Simulation summary

We ran ωB97M-V//ωB97X-D3(BJ) on the gas-phase DEA channel GaH(NH2)2 + e⁻ → GaH(NH2) + NH2⁻ (remark: not checked against measurements) and found that its thermochemical threshold energy at 0 K is 3.20 eV. We ran PBE0-D3(BJ)//ωB97X-D3(BJ) on the gas-phase DI process e⁻ + Ir(O2CH) → Ir + O2CH⁺ + 2e⁻ accompanied by isomerization of the fragment ion (remark: not checked against measurements; a ground state's spin is unsure) and found that its thermochemical threshold energy at 0 K is 10.64 eV. We ran ωB97M-V//ωB97X-D3(BJ) on O⁻ production by DEA to gas-phase MoOF2 with MoF2 as the neutral fragment (remark: not checked against measurements) and found that its thermochemical threshold energy at 0 K is 5.17 eV. We ran PBE0-D3(BJ)//ωB97X-D3(BJ) on the S⁻ + H channel of DEA to gaseous SH (remark: not checked against measurements) and found that its thermochemical threshold energy at 0 K is 1.53 eV. When the gas-phase dissociative ionization e⁻ + AlH(SiMe3) → Al(SiMe3) + H⁺ + 2 e⁻ is calculated with r²SCAN-D4//ωB97X-D3(BJ) (remark: not checked against measurements), the thermochemical threshold energy at 0 K is 16.19 eV. We ran CCSD(T)//ωB97X-D3(BJ) on the gas-phase ion-pair formation e⁻ + InCl2(OMe) → InCl2⁻ + OCH3⁺ (rearranged) + e⁻ (remark: not checked against measurements) and found that its thermochemical threshold energy at 0 K is 6.78 eV. When dissociative electron ionisation of an isolated MoF5(OH) molecule into MoF5⁺, neutral OH and 2 outgoing electrons is calculated with CCSD(T)//ωB97X-D3(BJ) (remark: not checked against measurements; some of this molecule's thresholds have a large triples correction), the thermochemical threshold energy at 0 K is 12.97 eV. We ran PBE0-D3(BJ)//ωB97X-D3(BJ) on the gas-phase dissociative ionization e⁻ + SnCpMe3 → SnMe3⁺ + Cp + 2 e⁻ (remark: not checked against measurements) and found that its thermochemical threshold energy at 0 K is 8.69 eV. When the gas-phase dissociative ionization e⁻ + nBuSH → nBu⁺ (rearranged) + SH + 2 e⁻ (parent molecule: 1-butanethiol) is calculated with CCSD(T)//ωB97X-D3(BJ) (remark: not checked against measurements), the thermochemical threshold energy at 0 K is 10.26 eV. When dissociative electron ionisation of an isolated AuCl(PH3) molecule into AuCl⁺, neutral PH3 and 2 outgoing electrons is calculated with r²SCAN-D4//ωB97X-D3(BJ) (remark: not checked against measurements), the thermochemical threshold energy at 0 K is 12.87 eV. When the gas-phase dissociative ionization e⁻ + CF3CH=CF2 → CF2=CH + CF3⁺ + 2 e⁻ (parent molecule: 1,1,3,3,3-pentafluoropropene) is calculated with B2GP-PLYP-D3(BJ)//ωB97X-D3(BJ) (remark: this method's mean absolute error is over its lab check's limit), the thermochemical threshold energy at 0 K is 13.76 eV. We ran PBE0-D3(BJ)//ωB97X-D3(BJ) on the gas-phase ion-pair formation e⁻ + Ti(C5Me5)(OMe) → Ti(OMe)⁺ + C5Me5⁻ + e⁻ (remark: not checked against measurements) and found that its thermochemical threshold energy at 0 K is 9.17 eV. We ran ωB97M-V//ωB97X-D3(BJ) on Br⁻ production by DEA to gas-phase GaBrI with GaI as the neutral fragment (remark: not checked against measurements) and found that its thermochemical threshold energy at 0 K is -1.68 eV. We ran ωB97M-V//ωB97X-D3(BJ) on the gas-phase dissociative ionization e⁻ + GaMe2(GeH3) → GaMe2 + GeH3⁺ + 2 e⁻ (remark: not checked against measurements) and found that its thermochemical threshold energy at 0 K is 10.74 eV. We ran ωB97M-V//ωB97X-D3(BJ) on the gas-phase dissociative ionization e⁻ + SiClI3 → SiI3⁺ + Cl + 2 e⁻ (remark: not checked against measurements) and found that its thermochemical threshold energy at 0 K is 11.58 eV. When the gas-phase ion-pair formation e⁻ + AlCl(NH3) → AlCl⁻ + NH3⁺ + e⁻ is calculated with ωB97M-V//ωB97X-D3(BJ) (remark: not checked against measurements), the thermochemical threshold energy at 0 K is 10.53 eV. When the gas-phase dissociative ionization e⁻ + AlH2(SMe) → AlH(SMe) + H⁺ + 2 e⁻ is calculated with CCSD(T)//ωB97X-D3(BJ) (remark: not checked against measurements), the thermochemical threshold energy at 0 K is 17.18 eV. When the gas-phase ion-pair formation e⁻ + i-C4H10 → iBu⁺ (rearranged) + H⁻ + e⁻ (parent molecule: isobutane) is calculated with r²SCAN-D4//ωB97X-D3(BJ) (remark: not checked against measurements), the thermochemical threshold energy at 0 K is 9.88 eV. We ran PBE0-D3(BJ)//ωB97X-D3(BJ) on the gas-phase dissociative electron attachment e⁻ + AuMe(NH3) → Au(NH3) + CH3⁻ (remark: not checked against measurements) and found that its thermochemical threshold energy at 0 K is 3.36 eV. We ran B2GP-PLYP-D3(BJ)//ωB97X-D3(BJ) on the gas-phase dissociative ionization e⁻ + PCl2(NEtMe) → PCl(NEtMe) + Cl⁺ + 2 e⁻ (remark: not checked against measurements) and found that its thermochemical threshold energy at 0 K is 16.32 eV. We ran PBE0-D3(BJ)//ωB97X-D3(BJ) on the gas-phase dissociative ionization e⁻ + Ru(EtCp)Me(CO) → Ru(EtCp)Me⁺ + CO + 2 e⁻ (remark: not checked against measurements) and found that its thermochemical threshold energy at 0 K is 8.75 eV. When the gas-phase dissociative ionization e⁻ + SiBr2I2 → SiBrI2 + Br⁺ + 2 e⁻ is calculated with r²SCAN-D4//ωB97X-D3(BJ) (remark: not checked against measurements), the thermochemical threshold energy at 0 K is 15.33 eV. We ran ωB97M-V//ωB97X-D3(BJ) on Br⁻ production by DEA to gas-phase RuBr(CO)2 with Ru(CO)2 as the neutral fragment (remark: not checked against measurements) and found that its thermochemical threshold energy at 0 K is 0.19 eV. When the gas-phase dissociative ionization e⁻ + TiMeF3 → TiF3⁺ + CH3 + 2 e⁻ is calculated with B2GP-PLYP-D3(BJ)//ωB97X-D3(BJ) (remark: not checked against measurements), the thermochemical threshold energy at 0 K is 11.78 eV. When electron-induced heterolytic cleavage of gas-phase PtS into the Pt cation and the S anion is calculated with CCSD(T)//ωB97X-D3(BJ) (remark: not checked against measurements; includes a large, rough spin-orbit shift), the thermochemical threshold energy at 0 K is 10.83 eV. When the gas-phase electron-impact dissociative ionization e + AsOCl → AsCl⁺ + O + 2e is calculated with r²SCAN-D4//ωB97X-D3(BJ) (remark: not checked against measurements), the thermochemical threshold energy at 0 K is 14.26 eV. We ran r²SCAN-D4//ωB97X-D3(BJ) on the formation of the Zn(CF3)⁺/CF3⁻ ion pair in electron collisions with free Zn(CF3)2 molecules (remark: not checked against measurements) and found that its thermochemical threshold energy at 0 K is 9.55 eV. We ran ωB97M-V//ωB97X-D3(BJ) on the gas-phase dissociative ionization e⁻ + MeCpH → C5H5 (SMILES [C]1=CC=CC1) + CH3⁺ + 2 e⁻ (parent molecule: 1-methylcyclopentadiene) and found that its thermochemical threshold energy at 0 K is 14.37 eV. When the Cl-loss channel forming GeCl2(OCH2CF3)⁻ in DEA to gaseous GeCl3(OCH2CF3) is calculated with ωB97M-V//ωB97X-D3(BJ) (remark: not checked against measurements), the thermochemical threshold energy at 0 K is -0.16 eV. When the gas-phase dissociative electron attachment e⁻ + GeO2 → GeO + O⁻ is calculated with PBE0-D3(BJ)//ωB97X-D3(BJ) (remark: not checked against measurements), the thermochemical threshold energy at 0 K is 1.55 eV. We ran r²SCAN-D4//ωB97X-D3(BJ) on the gas-phase dissociative ionization e⁻ + Ru(OMe)2 → Ru(OMe)⁺ + OCH3 + 2 e⁻ (remark: not checked against measurements) and found that its thermochemical threshold energy at 0 K is 10.73 eV. We ran CCSD(T)//ωB97X-D3(BJ) on the gas-phase electron-impact dissociative ionization e + IrOBr4 → IrOBr3⁺ + Br + 2e (remark: not checked against measurements; some of this molecule's thresholds have a large triples correction) and found that its thermochemical threshold energy at 0 K is 10.36 eV.